First-principles data

B2 RuAl [Pm-3m], +2.4% biaxial strain in the (001) plane by DFT (r2SCAN) → bulk resistivity × MFP, basal plane 6.030 10⁻¹⁶ Ω m², ρλ along the c-axis 5.247 10⁻¹⁶ Ω m², average in-plane stress (tensile positive) 7.857 GPa
ω-titanium, under an applied pressure of 12 GPa by DFT (r2SCAN) → bulk resistivity × MFP, basal plane 12.96 10⁻¹⁶ Ω m², ρλ along the c-axis 13.83 10⁻¹⁶ Ω m²